Calculated properties

In<sub>12</sub>(NF<sub>6</sub>)(PF<sub>6</sub>)<sub>11</sub> in P-3m1 by r²SCAN → net magnetic moment 0.00 μB per atom
GaAl<sub>3</sub>O<sub>6</sub> in R-3 by r²SCAN → net magnetic moment 0.00 μB per atom
mu-Nb<sub>6</sub>Ni<sub>7</sub> by r²SCAN (remark: the magnetic order is undecided) → net magnetic moment 0.00 μB per atom
CaPb2Br6 in R-3m by r²SCAN+rVV10 → net magnetic moment 0.00 μB per atom